| Formula | Space group | Case | Functional | Remark | Result |
|---|---|---|---|---|---|
| (101) surface of α-cristobalite SiO2 with 4.9 Q³ silanols/nm² | - | band of the bend of CH bonded to two C and Hf (mixed with the C-C stretch of CH bonded to two C and Hf; the 2nd highest in wavenumber of 7 such; 2 modes per cell) at the reacting site after the step O-H* + Hf(MeCp)2Me(OMe) → O-Hf(MeCp)Me(OMe)* + MeCpH, 1.6 nm² per periodic cell | r2SCAN+rVV10 | such values missed their lab check in r2SCAN+rVV10; the product may have lower forms | harmonic wavenumber (intensity-weighted mean) 1262 cm-1; harmonic wavenumber with D in place of H 1086 cm-1 |
| amorphous InGaZnO4 with 6.9 OH per nm² | - | band of the antisymmetric C-H stretch of CH3 bonded to Ga (4 modes per cell) at the reacting site before the step O-GaMe2* + H2O → O-GaMe(OH)* + CH4 (earlier: GaMe3 binds at O-H and loses Me as CH4), 1.2 nm² cell | PBEsol | such values missed their lab check in r2SCAN+rVV10; one small patch, and a learned potential made the glass; noisy force constants | harmonic wavenumber (intensity-weighted mean) 3042 cm-1 |
| clean Ru(0001) surface | - | band of the C-H stretch of CH3 bonded to three Ru (one mode per cell) at the reacting site after the step AlMe2(OiPr) → AlMe(OiPr)* + Me*, 1.0 nm² per periodic cell | rev-vdW-DF2 | such values missed their lab check in r2SCAN+rVV10; the product may have lower forms | harmonic wavenumber 2749 cm-1 |
| β-Si3N4(0001) with OH and NH coverages of 6.0 and 6.0 nm⁻² | - | band of the N-H stretch of hydrogen-bonded NH bonded to two Si (one mode per cell) at the reacting site after the step O-H* + Hf(NMe2)4 → O-Hf(NMe2)3* + HNMe2, 1.5 nm² per periodic cell | PBEsol | such values missed their lab check in r2SCAN+rVV10; the product may have lower forms | harmonic wavenumber 3361 cm-1 |
| α-quartz GeO2 | P3121 | N_O–H_i center, charge +1, C1 symmetry, local vibrational mode: the 3rd highest of 3, an asymmetric Ge-N-Ge stretch, in a phonon gap | PBEsol at r2SCAN's lattice | its lab check passed, but had no case like this | harmonic wavenumber 683 cm-1 |
| MgO | Fm-3m | Al on Mg's site next to interstitial H, charge 0, Cs symmetry, local vibrational mode: the 2nd highest of 4 | RPBE at r2SCAN's lattice | - | harmonic wavenumber (78-site cell, one k-point) 1721 cm-1 |
| cubic Y2O3 | Ia-3 | Si on Y's site next to a vacancy of O, charge -1, C1 symmetry, local vibrational mode: the highest of 2, an asymmetric O-Si-O stretch | PBEsol at r2SCAN's lattice | its lab check passed, but had no case like this | harmonic wavenumber 680 cm-1 |
| diamond-cubic Ge | Fd-3m | C on Ge's site next to N on Ge's site, at the measured lattice, charge -1, C3v symmetry, local vibrational mode: the 2nd highest of 3, 2-fold degenerate | HSE06 | the cell may be too small | harmonic wavenumber (64-site cell, one k-point) 597 cm-1 |